Computed values

| crystal | symmetry | theory | average volume per atom [Å³ per atom] |
|---|---|---|---|
| La$_{2}$Mg$_{3}$Ba | P4/mmm | PBEsol | 33 |
| GaNiPtHf | P-6m2 | TM | 15 |
| YPd2Ga | Fm-3m | MS2 | 18 |
| OsCa$_{2}$O$_{6}$ | P-3 | PBEsol | 12 |